With G₀W₀@r2SCAN, with spin-orbit coupling where it matters, at 300 K, we obtain for Zn2TiO4 (P4322) (start: r²SCAN, carriers: electrons) a density-of-states mass of the electrons by G0W0 of 1.93 mₑ.

With G₀W₀@r2SCAN, with spin-orbit coupling where it matters, at 300 K, we obtain for MgSiAsP (I212121, orthorhombic) (start: r²SCAN, carriers: electrons) a density-of-states mass of the electrons by G0W0 of 0.37 mₑ.